First-principles data

Compound  Space group  Case  Theory  Remark  Result
hydroxylated (-111) face of monoclinic-phase ZrO2 with bridge-bonded OH at an areal density of 4.5 nm⁻²  -  band of the O-H stretch of weakly hydrogen-bonded OH bonded to Zr (one mode per cell) at the reacting site after the step O-HfCl3* + H2O → O-HfCl2(OH)* + HCl (earlier: HfCl4 binds at O-H and loses Cl as HCl), cell area 1.3 nm²  r²SCAN+rVV10  such values missed their lab check in r2SCAN+rVV10; the product may have lower forms  harmonic wavenumber 3756 cm^-1; harmonic wavenumber after deuteration (H → D) 2734 cm^-1
bare Ru(0001)  -  band of the scissor of NH2 bonded to two Ru (2 modes per cell) at the reacting site after the step N2H4 → NH2* + NH2* (N2H4 dissociates at its N-N bond), 1.0 nm² cell  DFT-PBEsol  such values missed their lab check in r2SCAN+rVV10; the product may have lower forms  harmonic vibrational frequency (intensity-weighted average) 1468 cm^-1
β-Si3N4(10-10) with 4.5 NH2 and 4.5 NH per nm²  -  band of the scissor of NH2 bonded to Si (one mode per cell) at the reacting site after the step N-H* + SiMe3(NMe2) → N-SiMe3* + HNMe2, 1.3 nm² cell  rev-vdW-DF2  such values missed their lab check in r2SCAN+rVV10; the product may have lower forms  harmonic wavenumber 1556 cm^-1
α-cristobalite SiO2(101) with a single-silanol density of 4.9 nm⁻²  -  band of the Si-O stretch of OH bonded to Si (the higher in wavenumber of 2 such; one mode per cell) at the reacting site after the step O-H* + Hf(MeCp)2Me(OMe) → O-Hf(MeCp)Me(OMe)* + MeCpH, cell area 1.6 nm²  r²SCAN+rVV10  such values missed their lab check in r2SCAN+rVV10; the product may have lower forms  harmonic wavenumber 963 cm^-1; harmonic wavenumber after deuteration (H → D) 962 cm^-1
wurtzite GaN  -  Zn_Ga–Be_i, charge +1, Cs symmetry, local vibrational mode: the 6th highest of 7, mostly of atoms other than the defect's Be, in a phonon gap  DFT-r2SCAN  its lab check passed, but had no case like this  harmonic wavenumber 454 cm^-1
amorphous InGaZnO4 with 6.9 OH per nm²  -  band of the O-H stretch of weakly hydrogen-bonded OH bonded to two Zn (one mode per cell) at the reacting site after the step O-H* + TiCl4 → O-TiCl3* + HCl, 1.2 nm² cell  r²SCAN+rVV10  such values missed their lab check in r2SCAN+rVV10; one small patch, and a learned potential made the glass; the product may have lower forms  harmonic wavenumber 3782 cm^-1; harmonic wavenumber after deuteration (H → D) 2753 cm^-1
hydroxylated (001) face of monoclinic-phase HfO2 with bridge-bonded OH at an areal density of 7.6 nm⁻²  -  band of the Hf-Cl stretch of Cl bonded to Hf (the lower in wavenumber of 2 such; one mode per cell) at the reacting site before the step O-H* + O-HfCl3* → (O)2HfCl2* + HCl (earlier: HfCl4 binds at O-H and loses Cl as HCl; one surface proton had also moved), cell area 1.1 nm²  r²SCAN+rVV10  such values missed their lab check in r2SCAN+rVV10; less sure, as it couples to atoms that were held  harmonic wavenumber 309 cm^-1; harmonic wavenumber after deuteration (H → D) 308 cm^-1
Mo(110) (clean)  -  band of the symmetric Mo-N stretch of N bonded to two C and two Mo (mixed with the motion of the slab's own bonds; one mode per cell) at the reacting site before the step NMe2* + H* → HNMe2 (earlier: HNMe2 dissociates at a bond to H), cell area 1.1 nm²  DFT-PBEsol  such values missed their lab check in r2SCAN+rVV10  harmonic wavenumber 320 cm^-1
cubic Y2O3  Ia-3  N on O's site next to Si on Y's site, charge -2, C1 symmetry, local vibrational mode: the 3rd highest of 3, mainly a stretch of O-Si  DFT-r2SCAN  its lab check passed, but had no case like this  harmonic wavenumber 664 cm^-1; harmonic LVM frequency (defect nitrogen as ¹⁵N instead of ¹⁴N) 664 cm^-1; harmonic LVM frequency ω with ³⁰Si instead of ²⁸Si as the defect Si atom 660 cm^-1; ω_harm (¹⁶O→¹⁸O, one O at 1.75 Å from defect Si) 651 cm^-1
CuAu-I ordered In0.5Ga0.5As  -  Be_Ga–S_As, In and Ga in alternate (001) planes (the real alloy is mostly random), charge 0, Cs symmetry, local vibrational mode: the highest of 3  HSE06 at r²SCAN's lattice  -  harmonic mode frequency ω (64-site supercell, Brillouin zone sampled at one point) 455 cm^-1
Si(110) surface with all other sites capped by H  -  band of the bend of SiH bonded to three Si (4 modes per cell) at the reacting site after the step SnH4(g) → SnH3* + H* (at two bonded surface atoms (bare Si and bare Si)), cell area 1.3 nm²  DFT-PBEsol  the product may have lower forms  harmonic vibrational frequency (intensity-weighted average) 591 cm^-1
zincblende Si0.5Ge0.5  F-43m  B_Ge–O_i, an ordered alloy, charge -1, Cs symmetry, local vibrational mode: the 3rd highest of 11, an asymmetric Si-B-Si stretch  RPBE at r²SCAN's lattice  -  harmonic mode frequency ω (64-site supercell, Brillouin zone sampled at one point) 622 cm^-1
bare β-Ga2O3(010)  -  band of the rock of CH3 bonded to Si (mixed with the antisymmetric Si-C stretch of CH3 bonded to Si; the 2nd highest in wavenumber of 3 such; 2 modes per cell) at the reacting site after the step SiMe3(NMe2) → SiMe3* + NMe2*, 1.4 nm² cell  r²SCAN+rVV10  such values missed their lab check in r2SCAN+rVV10; the product may have lower forms  harmonic vibrational frequency (intensity-weighted average) 751 cm^-1; harmonic wavenumber after deuteration (H → D) 619 cm^-1
AlN(10-10) fully covered with Al–NH2 and N–H groups (one adsorbate per top-layer Al or N)  -  band of the Al-N stretch of NH2 bonded to Al and Hf (mixed with the antisymmetric Al-N stretch of NH bonded to three Al; one mode per cell) at the reacting site after the step N-H* + HfCl4 → N-HfCl3* + HCl, cell area 0.9 nm²  HSE06-D3(BJ)  the product may have lower forms  harmonic wavenumber 630 cm^-1
Ge-I  -  C_Ge–F_i, at the measured lattice, charge -1, C2v symmetry, local vibrational mode: the highest of 3  RPBE  the cell may be too small  harmonic mode frequency ω (64-site supercell, Brillouin zone sampled at one point) 552 cm^-1
hexagonal La2O3  -  N_O–N_O, charge +3, at a 4-fold site of O, C2h symmetry, local vibrational mode: the only one, mainly a stretch of N-N  RPBE at r²SCAN's lattice  its lab check passed, but had no case like this  harmonic wavenumber 1822 cm^-1